Crystal  Symmetry  Case  Functional  Remark  Transition level ε(+1/0) measured from the VBM [eV]  Transition level ε(+1/0) measured down from the CBM [eV]  Transition level ε(0/−1) measured from the VBM [eV]  Transition level ε(0/−1) measured down from the CBM [eV]
ferroelectric LN  R3c  tungsten atom occupying a niobium lattice site (WNb)  HSE  spin-orbit coupling matters here, and is left out; a less sure level; less sure for a partly filled d or f shell; a charge may not be stable; the host's gap is unsure  4.33  0.90  4.51  0.72